DFT results

cubic Ni₃Ga₇ (space group Im3̄m, No. 229); DFT (PBEsol); ΔHf: -0.36 eV/atom
monoclinic La₂SiO₅; DFT (r2SCAN); ΔHf: -3.60 eV/atom
rhombohedral Ti₅C₄O (space group R3̄m, No. 166); DFT (r2SCAN); ΔHf: -1.37 eV/atom
SrPd4Sb2 (space group P42/mnm); r2SCAN+rVV10; ΔHf: -0.67 eV/atom
monoclinic Ag₂TeS₂ (space group C2/m, No. 12); r2SCAN+rVV10; ΔHf: 0.03 eV/atom
Sn5SbTe4 (space group R-3m); r2SCAN+rVV10; ΔHf: -0.21 eV/atom
LaWO4Cl (space group Pnma); DFT (r2SCAN); ΔHf: -2.88 eV/atom
rhombohedral Sr₂Mg₂Zn₁₅ (space group R3̄m, No. 166); DFT (r2SCAN); ΔHf: -0.20 eV/atom
tetragonal Mn₄Fe₂Ga₃ (space group I4/mmm, No. 139); DFT (r2SCAN); ΔHf: -0.11 eV/atom
hexagonal LaMoGe₃ (space group P6₃/mmc, No. 194); DFT (r2SCAN); ΔHf: -0.51 eV/atom
Nb4Cr2Si5 (space group Ibam); DFT (r2SCAN); ΔHf: -0.52 eV/atom
orthorhombic CoPd (space group Cmcm, No. 63); DFT (r2SCAN); ΔHf: 0.03 eV/atom